Calculated properties

freestanding ZrO₂ membrane with (101) faces and 6 cation layers, derived from the tetragonal P42/nmc polymorph, indexing cell: 3.6 × 3.6 × 5.2 Å, surfaces: bare, defects per 45 Å² cell: 1 Ca_Zr and 1 V_O, dopant position: second cation layer by r2SCAN+rVV10 (remark: this method missed its lab check; the doped film is only metastable with the dopants in the middle; includes a rearrangement of a face with the dopants in the middle) -> segregation energy from the film's middle (negative if favorable) -0.836 eV per Ca